| Crystal | Symmetry | System | Method | Result |
|---|---|---|---|---|
| RbLa2NbO6 | C2/m | at 600 K | r2SCAN | phonon thermal conductivity (κph) 2.0 W/(m K); isotopically pure lattice thermal conductivity 2.0 W/(m K); κL at 100 nm grain size 1.7 W/(m K); phonon thermal diffusivity Dph 0.82 mm²/s; constant-volume heat capacity 2.42 MJ/(m³ K); mode-heat-capacity-weighted average anharmonic linewidth as a percentage of frequency 5.5 |
| Ba4PtO6 | R-3c | at 300 K | r2SCAN | frequency at 50% cumulative lattice thermal conductivity for 100 nm grains 60 1/cm; frequency at 90% cumulative lattice thermal conductivity for 100 nm grains 176 1/cm |